First-principles data

We ran optB86b-vdW on cubic Ru3Rh (space group Pm-3m, No. 221) (remark: doubtful) and found that its energy of mixing from Rh and Ru in the Fm-3m structure is -10.01 meV/atom.